Calculated properties

- SnSi5 (P3m1), +3% biaxial strain in the (0001) plane: MACE-MPA-0 (machine-learned potential) volume 24 Å³ per atom
- GaCaBa (P4/nmm): vdW-DF3-opt2 volume 34 Å³ per atom
- ZnCd2MgS4 (Pmm2): GGA-PBEsol volume 23 Å³ per atom
- ScO2 (C2/m): PET-OMat-S+D3(BJ) (machine-learned potential) volume 11 Å³ per atom
- Pb2As2STe4 (R3m): r2SCAN+rVV10 volume 30 Å³ per atom
- HgMgTe2 (Pmn21), at 2 GPa: r2SCAN+SOC volume 33 Å³ per atom
- NbTe3Se8 (C2/m): rVV10 volume 27 Å³ per atom
- Y2Se3 (C2/m): HSE06 volume 29 Å³ per atom